Relaxed structures from a DFT study of Pb on Zr's site in HfZrO4 (P21)

They can include metastable forms and reference structures, such as a clean host or a free molecule. Learned potentials proposed many of the starting structures, and made any amorphous part.

A periodic cell (Hf32O128PbZr31, charge +2), relaxed in r2SCAN:
192
Lattice="10.1016 -10.1551 -0.0009 -10.1016 -10.1551 0.0009 -10.097 0 -10.5312" pbc="T T T"
Hf -8.986 -15.085 -10.474
Hf -13.978 -15.222 -10.356
Hf -19.011 -10.161 -10.387
Hf -8.921 -10.138 -10.358
Hf -3.883 -10.141 -10.36
Hf -13.965 -5.075 -10.361
Hf -8.923 -5.07 -10.353
Hf -13.901 -10.223 -10.349
O -12.942 -11.975 -9.811
O -7.905 -11.95 -9.833
O -2.837 -11.937 -9.822
O -12.978 -6.894 -9.84
O -7.887 -6.856 -9.806
O -2.797 -6.84 -9.809
O -7.882 -1.769 -9.816
O -5.245 -13.961 -9.346
O -10.333 -13.942 -9.342
O -15.249 -8.946 -9.302
O -10.283 -8.87 -9.325
O -5.244 -8.87 -9.327
O -0.215 -8.9 -9.331
O -10.295 -3.795 -9.32
O -5.243 -3.811 -9.325
O -10.092 -16.479 -9.19
O -5.257 -16.537 -9.149
O -15.313 -11.445 -9.107
O -10.272 -11.416 -9.126
O -5.233 -11.412 -9.131
O -0.162 -11.415 -9.127
O -10.29 -6.336 -9.121
O -5.217 -6.345 -9.111
O -7.85 -19.54 -8.703
O -7.94 -14.569 -8.697
O -12.995 -14.534 -8.595
O -2.902 -14.536 -8.611
O -12.951 -9.451 -8.598
O -7.938 -9.436 -8.601
O -2.911 -9.446 -8.602
O -7.939 -4.356 -8.599
Zr -8.912 -12.691 -8.069
Zr -3.872 -12.68 -8.07
Zr -8.921 -7.599 -8.056
Zr -8.919 -2.526 -8.053
Pb -8.956 -17.832 -7.951
Zr -13.962 -12.706 -8.035
Zr -13.94 -7.616 -8.04
Zr -3.868 -7.604 -8.048
Zr -6.228 -15.18 -7.759
Zr -11.288 -15.232 -7.734
Zr -16.308 -10.17 -7.714
Zr -1.227 -10.18 -7.738
Zr -11.259 -10.148 -7.723
Zr -6.233 -10.134 -7.73
Zr -11.276 -5.05 -7.726
Zr -6.239 -5.072 -7.724
O -7.153 -17.056 -7.286
O -12.253 -11.983 -7.182
O -7.207 -11.989 -7.2
O -2.16 -12.003 -7.189
O -12.251 -6.896 -7.195
O -2.133 -6.921 -7.201
O -7.212 -1.81 -7.173
O -7.228 -6.891 -7.134
O -9.923 -13.969 -6.687
O -4.868 -13.949 -6.673
O -14.968 -8.888 -6.662
O -9.915 -8.879 -6.651
O -4.881 -8.868 -6.655
O -9.917 -3.802 -6.657
O -4.879 -3.805 -6.651
O 0.127 -8.926 -6.606
O -4.883 -16.493 -6.484
O -14.953 -11.423 -6.452
O -9.889 -11.428 -6.463
O -4.857 -11.412 -6.467
O 0.189 -11.428 -6.456
O -9.893 -6.34 -6.457
O -4.855 -6.339 -6.441
O 0.137 -6.328 -6.395
O -7.272 -14.478 -6.006
O -2.205 -14.494 -5.962
O -12.303 -9.404 -5.964
O -7.256 -9.402 -5.953
O -2.224 -9.412 -5.967
O 2.82 -9.387 -6.001
O -7.257 -4.323 -5.955
O -2.209 -4.335 -5.981
Hf -11.302 -7.601 -5.456
Hf -6.227 -17.775 -5.433
Hf -11.269 -12.69 -5.442
Hf -6.226 -12.685 -5.441
Hf -1.177 -12.693 -5.425
Hf -6.228 -7.609 -5.416
Hf -1.21 -7.618 -5.394
Hf -6.229 -2.526 -5.43
Hf -8.93 -15.219 -5.087
Hf -3.898 -15.226 -5.106
Hf -8.924 -10.158 -5.094
Hf -3.889 -10.152 -5.088
Hf 1.169 -10.156 -5.077
Hf -13.973 -10.147 -5.09
Hf -8.932 -5.057 -5.088
Hf -3.883 -5.053 -5.093
O -2.881 -17.035 -4.585
O -7.891 -11.933 -4.557
O -2.85 -11.944 -4.56
O 2.205 -11.937 -4.56
O -2.879 -6.852 -4.567
O 2.194 -6.87 -4.597
O -2.84 -1.793 -4.562
O -7.874 -6.85 -4.419
O -5.265 -13.953 -4.074
O -0.194 -13.953 -4.058
O -10.325 -8.871 -4.056
O -5.251 -8.874 -4.052
O -0.201 -8.875 -4.05
O 4.846 -8.871 -4.077
O -0.198 -3.795 -4.069
O -5.253 -3.783 -4.047
O -5.25 -16.489 -3.866
O -0.242 -16.488 -3.904
O -10.282 -11.411 -3.86
O -5.233 -11.421 -3.863
O -0.18 -11.415 -3.854
O 4.872 -11.408 -3.863
O -5.276 -6.332 -3.824
O -0.19 -6.338 -3.835
O -2.928 -14.522 -3.354
O -2.883 -9.419 -3.352
O 2.16 -9.429 -3.35
O -2.909 -19.61 -3.333
O -7.946 -14.519 -3.346
O 2.164 -14.498 -3.343
O -7.955 -9.405 -3.333
O -2.899 -4.362 -3.342
Zr -9.072 -7.625 -2.855
Zr -3.888 -17.752 -2.803
Zr -8.924 -12.685 -2.796
Zr -3.88 -12.68 -2.799
Zr 1.2 -12.653 -2.8
Zr -3.848 -7.589 -2.82
Zr 1.182 -7.595 -2.794
Zr -3.853 -2.5 -2.802
Zr -6.238 -15.214 -2.461
Zr -1.231 -15.202 -2.483
Zr -11.31 -10.163 -2.459
Zr -6.255 -10.169 -2.48
Zr -1.177 -10.129 -2.468
Zr 3.87 -10.122 -2.468
Zr -1.183 -5.059 -2.457
Zr -6.199 -4.962 -2.473
O -2.179 -17.068 -1.938
O -7.217 -11.983 -1.917
O -2.176 -11.962 -1.915
O 2.902 -11.94 -1.929
O -2.161 -6.901 -1.912
O 2.891 -6.898 -1.921
O -2.151 -1.829 -1.913
O -7.42 -6.821 -1.606
O -4.876 -13.953 -1.401
O 0.154 -13.916 -1.418
O -9.92 -8.88 -1.392
O -4.822 -8.893 -1.413
O 0.186 -8.864 -1.397
O 5.232 -8.867 -1.4
O -4.855 -3.781 -1.4
O 0.176 -3.796 -1.398
O 0.117 -16.445 -1.252
O -4.856 -16.489 -1.189
O -9.907 -11.418 -1.198
O -4.859 -11.421 -1.193
O 0.199 -11.4 -1.203
O 5.258 -11.402 -1.205
O -4.881 -6.339 -1.23
O 0.195 -6.332 -1.185
O 2.827 -14.375 -0.77
O -2.214 -14.47 -0.712
O -7.202 -9.422 -0.711
O -2.176 -9.424 -0.69
O 2.852 -9.399 -0.695
O 7.899 -9.403 -0.695
O -2.205 -4.33 -0.69
O 2.841 -4.324 -0.696
Hf -1.186 -17.767 -0.188
Hf -6.22 -12.693 -0.158
Hf -1.181 -12.659 -0.181
Hf 3.879 -12.651 -0.174
Hf -1.165 -7.607 -0.161
Hf 3.875 -7.604 -0.164
Hf -1.169 -2.533 -0.157
O 2.335 -16.897 -0.147
Hf -5.974 -7.757 -0.142

A periodic cell (Hf32O128PbZr31, charge -2), relaxed in r2SCAN:
192
Lattice="10.1016 -10.1551 -0.0009 -10.1016 -10.1551 0.0009 -10.097 0 -10.5312" pbc="T T T"
Hf -13.959 -15.248 -10.356
Hf -8.933 -15.216 -10.37
Hf -19.046 -10.193 -10.363
Hf -8.925 -10.139 -10.359
Hf -3.873 -10.144 -10.363
Hf -13.969 -5.064 -10.355
Hf -8.912 -5.073 -10.355
Hf -13.988 -10.147 -10.344
O -7.786 -16.869 -9.998
O -2.903 -6.934 -9.865
O -7.955 -1.958 -9.907
O -2.851 -11.956 -9.844
O -12.947 -11.95 -9.829
O -7.89 -11.928 -9.837
O -12.928 -6.864 -9.818
O -7.896 -6.889 -9.839
O -0.3 -8.999 -9.412
O -10.457 -16.378 -9.313
O -10.274 -13.896 -9.318
O -5.221 -13.935 -9.349
O -15.365 -8.869 -9.305
O -10.297 -8.868 -9.32
O -5.262 -8.883 -9.336
O -10.296 -3.827 -9.33
O -5.235 -3.813 -9.334
O -5.172 -16.467 -9.137
O -0.203 -11.478 -9.132
O -15.335 -11.435 -9.13
O -10.279 -11.389 -9.129
O -5.232 -11.415 -9.127
O -10.265 -6.344 -9.124
O -5.239 -6.345 -9.128
O -12.988 -14.54 -8.606
O -7.923 -14.499 -8.611
O -2.881 -14.513 -8.6
O -18.037 -9.828 -8.637
O -2.921 -9.481 -8.598
O -13.004 -9.449 -8.599
O -7.947 -9.445 -8.605
O -7.945 -4.409 -8.593
Zr -13.958 -12.7 -8.064
Zr -8.917 -12.671 -8.069
Zr -3.861 -12.668 -8.069
Zr -8.909 -7.601 -8.061
Zr -3.863 -7.622 -8.068
Zr -8.898 -2.525 -8.075
Pb -8.826 -17.786 -8.003
Zr -13.97 -7.585 -8.04
Zr -11.259 -15.247 -7.736
Zr -6.204 -15.195 -7.723
Zr -16.324 -10.174 -7.702
Zr -11.285 -10.129 -7.73
Zr -6.236 -10.144 -7.734
Zr -1.177 -10.148 -7.732
Zr -11.272 -5.073 -7.738
Zr -6.223 -5.07 -7.732
O -12.258 -11.971 -7.195
O -7.203 -11.979 -7.185
O -2.151 -11.993 -7.186
O -12.208 -6.938 -7.205
O -7.194 -6.916 -7.194
O -2.164 -6.933 -7.207
O -7.159 -1.907 -7.194
O -6.903 -16.974 -7.127
O -9.907 -13.935 -6.673
O -4.852 -13.93 -6.655
O -9.908 -8.878 -6.667
O -4.9 -8.874 -6.671
O -9.905 -3.816 -6.677
O -4.865 -3.806 -6.668
O -14.94 -8.874 -6.629
O 0.224 -11.463 -6.475
O -14.943 -11.425 -6.457
O -9.908 -11.407 -6.468
O -4.858 -11.407 -6.463
O 0.056 -8.993 -6.497
O -9.886 -6.341 -6.47
O -4.848 -6.341 -6.466
O -4.67 -16.47 -6.447
O 0.018 -6.235 -6.3
O -7.251 -14.465 -5.952
O -2.172 -14.495 -5.961
O -12.288 -9.414 -5.955
O -7.257 -9.412 -5.962
O -2.288 -9.405 -5.98
O 2.837 -9.387 -5.979
O -7.232 -4.36 -5.951
O -2.226 -4.293 -5.978
Hf -6.169 -17.737 -5.423
Hf -11.274 -12.69 -5.448
Hf -6.224 -12.684 -5.43
Hf -1.163 -12.689 -5.442
Hf -11.261 -7.607 -5.436
Hf -6.22 -7.606 -5.434
Hf -1.195 -7.633 -5.404
Hf -6.222 -2.546 -5.429
Hf -8.931 -15.219 -5.078
Hf -3.844 -15.203 -5.079
Hf -8.929 -10.152 -5.095
Hf -3.899 -10.152 -5.09
Hf -13.972 -10.147 -5.09
Hf 1.149 -10.135 -5.092
Hf -8.925 -5.071 -5.103
Hf -3.872 -5.067 -5.102
O -7.907 -11.956 -4.566
O -2.853 -11.959 -4.567
O 2.203 -11.957 -4.573
O -7.907 -6.878 -4.586
O -2.858 -6.86 -4.553
O 2.198 -6.877 -4.587
O -2.841 -1.792 -4.563
O -2.814 -17.018 -4.538
O -5.242 -13.949 -4.057
O -0.187 -13.949 -4.07
O -10.29 -8.877 -4.07
O -5.256 -8.872 -4.056
O -5.236 -3.802 -4.064
O -0.2 -3.798 -4.063
O -0.219 -8.87 -3.993
O 4.874 -8.884 -4.046
O -5.212 -16.493 -3.866
O -0.172 -16.491 -3.88
O -10.284 -11.419 -3.865
O -5.243 -11.417 -3.85
O -0.184 -11.413 -3.864
O 4.874 -11.419 -3.863
O -5.23 -6.332 -3.875
O -0.164 -6.342 -3.789
O -2.881 -19.594 -3.352
O 2.161 -14.52 -3.353
O -7.944 -14.517 -3.322
O -2.874 -14.507 -3.325
O -7.946 -9.464 -3.343
O -2.902 -9.445 -3.334
O 2.158 -9.444 -3.35
O -2.888 -4.369 -3.34
Zr -3.848 -17.762 -2.787
Zr -8.92 -12.677 -2.796
Zr -3.865 -12.671 -2.792
Zr 1.192 -12.677 -2.803
Zr -8.904 -7.603 -2.802
Zr -3.872 -7.596 -2.799
Zr 1.189 -7.606 -2.785
Zr -3.86 -2.525 -2.798
Zr -6.225 -15.221 -2.47
Zr -1.163 -15.224 -2.469
Zr -11.285 -10.142 -2.463
Zr -1.187 -10.13 -2.451
Zr 3.872 -10.132 -2.474
Zr -6.233 -5.059 -2.472
Zr -1.18 -5.068 -2.457
Zr -6.241 -10.136 -2.448
O -7.148 -6.935 -2.002
O -2.146 -17.046 -1.915
O -7.201 -11.988 -1.929
O -2.156 -11.976 -1.921
O 2.894 -11.96 -1.935
O -2.157 -6.913 -1.914
O 2.908 -6.91 -1.934
O -2.155 -1.841 -1.924
O -4.861 -13.959 -1.405
O 0.172 -13.946 -1.41
O -9.926 -8.879 -1.42
O -4.853 -8.885 -1.396
O 0.188 -8.877 -1.378
O 5.227 -8.873 -1.403
O -4.859 -3.797 -1.408
O 0.194 -3.808 -1.399
O 0.247 -16.494 -1.266
O -4.849 -16.49 -1.209
O -9.918 -11.431 -1.212
O -4.855 -11.416 -1.194
O 0.198 -11.412 -1.199
O 5.245 -11.412 -1.203
O -4.835 -6.327 -1.209
O 0.199 -6.341 -1.175
O -2.197 -14.485 -0.693
O 2.836 -14.432 -0.746
O -7.268 -9.395 -0.698
O -2.203 -9.414 -0.683
O 2.847 -9.402 -0.707
O 7.865 -9.417 -0.741
O 2.879 -4.375 -0.699
O -2.188 -4.343 -0.691
Hf -1.151 -17.755 -0.166
Hf -6.22 -12.712 -0.171
Hf -1.17 -12.684 -0.164
Hf 3.873 -12.684 -0.182
Hf -6.2 -7.595 -0.184
Hf -1.171 -7.608 -0.158
Hf 3.886 -7.606 -0.173
Hf -1.171 -2.546 -0.163

A periodic cell (Hf32O128PbZr31, charge -1, atomic moments summing to 0.9 μB), relaxed in r2SCAN:
192
Lattice="10.1016 -10.1551 -0.0009 -10.1016 -10.1551 0.0009 -10.097 0 -10.5312" pbc="T T T"
Hf -13.964 -15.24 -10.357
Hf -8.933 -15.214 -10.368
Hf -19.034 -10.182 -10.373
Hf -13.981 -10.149 -10.35
Hf -8.924 -10.143 -10.359
Hf -3.873 -10.145 -10.362
Hf -13.971 -5.067 -10.356
Hf -8.917 -5.072 -10.357
O -7.832 -16.936 -9.941
O -2.881 -6.912 -9.853
O -7.928 -1.884 -9.874
O -2.848 -11.952 -9.837
O -12.945 -11.949 -9.828
O -7.892 -11.938 -9.834
O -12.935 -6.868 -9.824
O -7.895 -6.879 -9.833
O -0.259 -8.958 -9.384
O -10.281 -13.917 -9.323
O -5.232 -13.942 -9.339
O -15.355 -8.871 -9.315
O -10.294 -8.872 -9.324
O -5.253 -8.881 -9.333
O -10.294 -3.817 -9.33
O -5.236 -3.808 -9.333
O -10.393 -16.423 -9.246
O -5.192 -16.474 -9.132
O -0.191 -11.455 -9.13
O -15.328 -11.428 -9.124
O -10.277 -11.4 -9.127
O -5.231 -11.415 -9.127
O -10.272 -6.342 -9.123
O -5.234 -6.342 -9.126
O -7.931 -19.847 -8.63
O -12.988 -14.535 -8.605
O -7.932 -14.512 -8.609
O -2.885 -14.515 -8.604
O -2.91 -9.469 -8.599
O -12.997 -9.445 -8.602
O -7.943 -9.445 -8.606
O -7.942 -4.388 -8.598
Zr -13.957 -12.696 -8.062
Zr -8.915 -12.673 -8.065
Zr -3.862 -12.671 -8.067
Zr -13.966 -7.593 -8.051
Zr -8.911 -7.602 -8.061
Zr -3.863 -7.612 -8.066
Zr -8.906 -2.528 -8.067
Pb -8.845 -17.795 -8.035
Zr -11.267 -15.234 -7.729
Zr -6.213 -15.197 -7.732
Zr -16.313 -10.163 -7.707
Zr -1.182 -10.151 -7.736
Zr -11.281 -10.135 -7.73
Zr -6.232 -10.142 -7.733
Zr -11.277 -5.068 -7.734
Zr -6.226 -5.067 -7.732
O -7.005 -17.023 -7.157
O -12.255 -11.975 -7.191
O -7.201 -11.981 -7.187
O -2.151 -11.991 -7.187
O -12.236 -6.918 -7.193
O -7.198 -6.911 -7.19
O -2.162 -6.922 -7.196
O -7.178 -1.871 -7.19
O -9.911 -13.939 -6.67
O -4.856 -13.941 -6.663
O -9.912 -8.875 -6.667
O -4.881 -8.876 -6.668
O -9.911 -3.809 -6.671
O -4.866 -3.804 -6.668
O -14.944 -8.877 -6.641
O 0.114 -8.939 -6.563
O -4.773 -16.48 -6.452
O -14.944 -11.424 -6.457
O -9.903 -11.408 -6.466
O -4.853 -11.411 -6.463
O 0.211 -11.438 -6.466
O -9.895 -6.339 -6.467
O -4.85 -6.339 -6.464
O 0.08 -6.267 -6.349
O -7.249 -14.474 -5.961
O -2.185 -14.491 -5.962
O -12.29 -9.412 -5.959
O -7.252 -9.411 -5.963
O -2.238 -9.413 -5.97
O 2.849 -9.398 -5.969
O -7.24 -4.348 -5.956
O -2.216 -4.306 -5.972
Hf -6.189 -17.755 -5.414
Hf -11.271 -12.687 -5.442
Hf -6.222 -12.685 -5.432
Hf -1.166 -12.688 -5.437
Hf -11.267 -7.607 -5.434
Hf -6.219 -7.608 -5.434
Hf -1.189 -7.618 -5.409
Hf -6.222 -2.541 -5.431
Hf -8.928 -15.218 -5.082
Hf -3.859 -15.216 -5.087
Hf -3.885 -10.151 -5.091
Hf -13.969 -10.149 -5.089
Hf -8.927 -10.149 -5.094
Hf 1.166 -10.14 -5.09
Hf -8.925 -5.072 -5.098
Hf -3.874 -5.067 -5.098
O -2.833 -17.023 -4.553
O -7.901 -11.952 -4.566
O -2.848 -11.953 -4.565
O 2.204 -11.952 -4.568
O -7.903 -6.875 -4.577
O -2.856 -6.861 -4.555
O 2.202 -6.875 -4.577
O -2.842 -1.792 -4.562
O -5.242 -13.953 -4.062
O -0.19 -13.951 -4.068
O -10.291 -8.875 -4.068
O -5.249 -8.874 -4.06
O -5.24 -3.801 -4.064
O -0.197 -3.798 -4.064
O -0.207 -8.874 -4.025
O 4.869 -8.883 -4.05
O -5.218 -16.495 -3.857
O -0.177 -16.492 -3.874
O -10.281 -11.417 -3.863
O -5.234 -11.417 -3.855
O -0.179 -11.414 -3.861
O 4.874 -11.418 -3.861
O -5.232 -6.334 -3.868
O -0.169 -6.341 -3.812
O -2.885 -19.596 -3.346
O -7.942 -14.518 -3.328
O -2.883 -14.514 -3.334
O 2.159 -14.521 -3.347
O -7.943 -9.454 -3.343
O -2.895 -9.442 -3.338
O 2.161 -9.443 -3.345
O -2.891 -4.368 -3.34
Zr -3.855 -17.76 -2.788
Zr -8.918 -12.679 -2.796
Zr -3.864 -12.677 -2.794
Zr 1.189 -12.679 -2.801
Zr -8.909 -7.601 -2.8
Zr -3.869 -7.598 -2.798
Zr 1.187 -7.604 -2.787
Zr -3.862 -2.526 -2.796
Zr -6.228 -15.221 -2.467
Zr -1.171 -15.22 -2.469
Zr -11.285 -10.143 -2.465
Zr -6.236 -10.14 -2.458
Zr -1.183 -10.135 -2.458
Zr 3.872 -10.139 -2.468
Zr -6.233 -5.061 -2.469
Zr -1.181 -5.066 -2.459
O -7.17 -6.922 -1.968
O -2.15 -17.051 -1.921
O -7.203 -11.986 -1.926
O -2.156 -11.979 -1.921
O 2.894 -11.972 -1.928
O -2.157 -6.911 -1.916
O 2.902 -6.907 -1.926
O -2.155 -1.836 -1.921
O -4.863 -13.959 -1.404
O 0.177 -13.949 -1.406
O -9.923 -8.879 -1.415
O -4.858 -8.883 -1.4
O 0.186 -8.878 -1.389
O 5.23 -8.876 -1.401
O -4.862 -3.799 -1.403
O 0.189 -3.806 -1.401
O -4.852 -16.492 -1.201
O 0.225 -16.491 -1.243
O -9.913 -11.428 -1.209
O -4.853 -11.416 -1.194
O 0.198 -11.413 -1.198
O 5.247 -11.414 -1.199
O -4.841 -6.333 -1.204
O 0.198 -6.34 -1.182
O -2.196 -14.488 -0.695
O 2.843 -14.459 -0.724
O -7.259 -9.402 -0.703
O -2.201 -9.414 -0.689
O 2.849 -9.406 -0.702
O 7.882 -9.414 -0.721
O 2.867 -4.354 -0.698
O -2.193 -4.338 -0.693
Hf -1.161 -17.756 -0.172
Hf -6.218 -12.702 -0.17
Hf -1.171 -12.684 -0.167
Hf 3.875 -12.685 -0.176
Hf -6.202 -7.605 -0.181
Hf -1.171 -7.609 -0.162
Hf 3.883 -7.608 -0.169
Hf -1.172 -2.541 -0.164

A periodic cell (Hf32O128PbZr31, charge +1, atomic moments summing to 0.9 μB), relaxed in r2SCAN with forces of up to 0.15 eV/Å left:
192
Lattice="10.1016 -10.1551 -0.0009 -10.1016 -10.1551 0.0009 -10.097 0 -10.5312" pbc="T T T"
Hf -13.971 -15.237 -10.354
Hf -8.99 -15.117 -10.368
Hf -19.013 -10.194 -10.376
Hf -13.951 -10.177 -10.354
Hf -8.928 -10.131 -10.364
Hf -3.878 -10.138 -10.371
Hf -13.922 -5.053 -10.38
Hf -8.914 -5.068 -10.354
O -7.92 -1.879 -9.871
O -12.954 -11.955 -9.824
O -7.903 -11.912 -9.841
O -2.831 -11.932 -9.833
O -12.895 -6.87 -9.836
O -7.891 -6.877 -9.835
O -2.856 -6.894 -9.84
O -7.608 -16.834 -9.736
O -0.276 -8.961 -9.37
O -10.315 -13.902 -9.325
O -5.224 -13.909 -9.349
O -15.325 -8.878 -9.321
O -10.292 -8.865 -9.328
O -5.255 -8.869 -9.339
O -10.287 -3.812 -9.33
O -5.236 -3.805 -9.333
O -10.307 -16.431 -9.222
O -5.061 -16.42 -9.173
O -0.185 -11.455 -9.129
O -15.328 -11.427 -9.124
O -10.289 -11.39 -9.138
O -5.234 -11.401 -9.137
O -10.267 -6.338 -9.112
O -5.23 -6.34 -9.121
O -7.935 -14.421 -8.668
O -7.943 -19.831 -8.637
O -12.997 -14.535 -8.601
O -2.872 -14.483 -8.629
O -2.935 -9.48 -8.596
O -12.992 -9.437 -8.602
O -7.948 -9.44 -8.606
O -7.935 -4.38 -8.598
O -7.163 -16.948 -8.307
Zr -13.965 -12.696 -8.051
Zr -8.926 -12.643 -8.066
Zr -3.858 -12.648 -8.084
Zr -13.96 -7.605 -8.069
Zr -8.912 -7.6 -8.058
Zr -3.873 -7.611 -8.057
Zr -8.91 -2.531 -8.059
Pb -9.081 -17.923 -7.924
Zr -6.178 -15.069 -7.852
Zr -11.293 -15.234 -7.72
Zr -16.319 -10.173 -7.724
Zr -1.25 -10.216 -7.734
Zr -11.277 -10.132 -7.734
Zr -6.239 -10.136 -7.738
Zr -11.282 -5.061 -7.736
Zr -6.231 -5.07 -7.729
O -12.261 -11.971 -7.189
O -7.194 -11.989 -7.2
O -2.157 -12.014 -7.175
O -12.312 -6.872 -7.159
O -7.212 -6.898 -7.17
O -2.149 -6.941 -7.201
O -7.19 -1.844 -7.173
O -4.818 -13.95 -6.678
O -9.919 -13.946 -6.684
O -9.925 -8.87 -6.665
O -4.898 -8.874 -6.668
O -9.921 -3.826 -6.668
O -4.876 -3.801 -6.661
O -14.962 -8.874 -6.631
O -5.129 -16.507 -6.498
O 0.203 -11.474 -6.456
O -14.952 -11.42 -6.454
O -9.902 -11.405 -6.469
O -4.863 -11.419 -6.469
O 0.025 -9.024 -6.508
O -9.918 -6.351 -6.454
O -4.848 -6.339 -6.459
O 0.058 -6.286 -6.335
O -7.257 -14.509 -6.054
O -2.202 -14.514 -5.955
O -12.289 -9.413 -5.962
O -7.263 -9.408 -5.962
O -2.286 -9.415 -5.972
O 2.792 -9.3 -6.037
O -7.253 -4.338 -5.952
O -2.225 -4.309 -5.977
Hf -11.268 -12.689 -5.445
Hf -6.229 -12.702 -5.448
Hf -1.174 -12.717 -5.423
Hf -11.272 -7.613 -5.424
Hf -6.223 -7.61 -5.43
Hf -1.23 -7.633 -5.379
Hf -6.22 -2.543 -5.425
Hf -6.156 -17.86 -5.293
Hf -3.896 -15.258 -5.118
Hf -8.925 -15.199 -5.106
Hf -13.937 -10.179 -5.091
Hf -3.91 -10.165 -5.088
Hf 1.156 -10.17 -5.077
Hf -8.931 -10.144 -5.091
Hf -8.927 -5.083 -5.096
Hf -3.892 -5.053 -5.093
O 2.22 -6.857 -4.713
O -2.889 -17.057 -4.59
O -7.901 -11.961 -4.582
O -2.852 -11.961 -4.565
O 2.216 -11.934 -4.555
O -2.871 -6.846 -4.56
O -2.839 -1.801 -4.564
O -7.897 -6.873 -4.532
O -5.251 -13.987 -4.092
O -0.191 -13.96 -4.055
O -10.29 -8.869 -4.057
O -5.256 -8.885 -4.054
O -5.248 -3.801 -4.053
O -0.198 -3.797 -4.07
O -0.202 -8.883 -4.017
O 4.892 -8.915 -4.023
O -0.192 -16.497 -3.855
O -10.279 -11.415 -3.866
O -5.247 -11.445 -3.861
O -0.176 -11.42 -3.858
O 4.881 -11.424 -3.855
O -5.252 -6.342 -3.861
O -5.21 -16.527 -3.831
O -0.146 -6.345 -3.821
O -7.926 -14.522 -3.365
O -2.902 -14.549 -3.369
O -2.888 -9.435 -3.352
O 2.203 -9.405 -3.394
O -2.873 -19.6 -3.345
O 2.157 -14.517 -3.343
O -7.943 -9.451 -3.332
O -2.89 -4.371 -3.339
Zr -3.829 -17.769 -2.759
Zr -8.918 -12.682 -2.807
Zr -3.867 -12.697 -2.811
Zr 1.189 -12.68 -2.801
Zr -8.914 -7.601 -2.785
Zr -3.845 -7.594 -2.821
Zr 1.186 -7.603 -2.797
Zr -3.857 -2.533 -2.79
Zr -6.226 -15.223 -2.467
Zr -1.187 -15.209 -2.472
Zr -6.239 -10.162 -2.468
Zr 3.873 -10.151 -2.45
Zr -11.276 -10.144 -2.459
Zr -1.186 -10.135 -2.461
Zr -6.239 -5.056 -2.456
Zr -1.162 -5.064 -2.471
O 2.908 -6.913 -1.962
O -2.126 -17.046 -1.929
O -7.21 -11.983 -1.926
O -2.167 -11.987 -1.93
O 2.887 -11.961 -1.928
O -2.131 -6.919 -1.938
O -2.156 -1.825 -1.917
O -7.214 -6.889 -1.825
O -4.862 -13.964 -1.413
O 0.171 -13.938 -1.393
O -9.917 -8.875 -1.399
O -4.828 -8.895 -1.41
O 0.206 -8.873 -1.409
O 5.233 -8.882 -1.402
O -4.867 -3.803 -1.396
O 0.21 -3.801 -1.409
O -4.844 -16.5 -1.192
O 0.253 -16.486 -1.197
O -9.907 -11.425 -1.212
O -4.853 -11.423 -1.2
O 0.194 -11.408 -1.206
O 5.245 -11.418 -1.199
O -4.788 -6.339 -1.243
O 0.215 -6.334 -1.187
O -2.201 -14.486 -0.704
O 2.826 -14.435 -0.727
O -7.239 -9.381 -0.699
O -2.18 -9.43 -0.691
O 2.849 -9.403 -0.711
O 7.879 -9.388 -0.723
O 2.87 -4.362 -0.708
O -2.156 -4.331 -0.712
Hf -1.163 -17.754 -0.173
Hf -6.217 -12.709 -0.173
Hf -1.189 -12.66 -0.177
Hf 3.856 -12.663 -0.183
Hf -6.059 -7.65 -0.235
Hf -1.147 -7.605 -0.172
Hf 3.879 -7.606 -0.171
Hf -1.155 -2.538 -0.168

A periodic cell (Hf16O64PbZr15, charge +2), relaxed in HSE06 with forces of up to 0.13 eV/Å left:
96
Lattice="-0.0046 0 10.5321 10.0993 0 5.2652 -0.0023 10.1551 5.266" pbc="T T T"
O 2.277 0.835 1.808
Pb 1.141 2.478 2.583
O 2.887 3.294 3.305
O 0.177 6.337 3.834
O 0.133 1.23 3.903
O 5.225 1.272 3.859
O 0.139 3.821 4.125
O 2.825 0.776 4.527
O 2.835 5.834 4.524
O 7.913 0.748 4.552
Hf 3.868 2.529 5.108
Hf 1.174 5.093 5.441
O 7.278 3.309 5.971
O 2.213 8.393 5.982
O 2.219 3.309 6.086
O 4.864 1.28 6.459
O 9.898 1.253 6.467
O 4.858 6.349 6.475
O 4.844 3.806 6.696
O 7.218 0.734 7.172
O 2.175 0.769 7.179
O 2.192 5.833 7.169
O 7.216 5.785 7.19
Zr 1.03 2.517 7.663
Zr 6.253 2.556 7.691
Zr 1.198 7.645 7.722
Zr 6.249 7.619 7.743
Zr 3.909 5.177 8.035
Zr 8.916 5.078 8.062
Zr 3.89 10.151 8.071
O 7.953 3.244 8.576
O 7.931 8.336 8.618
O 2.863 8.41 8.612
O 2.673 3.331 8.905
O 0.188 1.272 9.124
O 5.277 1.261 9.089
O 0.158 6.379 9.1
O 5.236 6.361 9.115
O 5.215 3.811 9.277
O 0.105 3.856 9.271
O 0.181 8.887 9.318
O 5.241 8.895 9.321
O 2.83 5.929 9.731
O 2.916 0.712 9.797
O 7.915 0.705 9.819
O 7.904 5.799 9.805
O 2.334 3.405 10.315
Hf 4.124 2.389 10.377
Hf 8.855 2.533 10.369
Hf 3.87 7.642 10.357
Hf 8.928 7.608 10.361
Hf 1.12 5.215 10.584
Hf 6.212 5.078 10.689
Hf 1.178 10.133 10.709
Hf 6.234 10.148 10.699
O 7.16 3.246 11.208
O 2.194 8.365 11.248
O 7.256 8.356 11.246
O 9.895 1.273 11.746
O 4.845 6.345 11.723
O 9.916 6.351 11.738
O 4.951 1.207 11.76
O 0.021 3.818 11.888
O 4.81 3.769 11.93
O 9.847 3.806 11.918
O 4.875 8.885 11.937
O 9.939 8.889 11.937
O 2.175 5.761 12.361
O 7.187 5.785 12.428
O 7.253 0.71 12.461
Zr 6.233 2.533 13.027
Zr 1.179 7.601 12.997
Zr 6.216 7.617 12.989
Zr 3.862 5.122 13.314
Zr 8.878 5.1 13.313
Zr 3.851 10.138 13.306
Zr 8.882 10.126 13.305
O 7.898 3.262 13.859
O 2.87 8.329 13.858
O 7.905 8.337 13.873
O 5.226 6.354 14.384
O 5.201 3.815 14.595
O 0.194 8.876 14.588
O 5.23 8.885 14.584
O 7.891 5.829 15.068
Hf 8.922 2.53 15.603
Hf 3.869 7.626 15.618
Hf 8.918 7.631 15.615
Hf 1.19 10.154 15.933
Hf 6.224 5.085 15.954
Hf 6.281 10.08 15.973
O 7.249 8.329 16.522
O 9.872 6.358 16.994
O 4.88 8.863 17.221
O 9.926 8.883 17.214
Zr 8.909 10.131 18.607
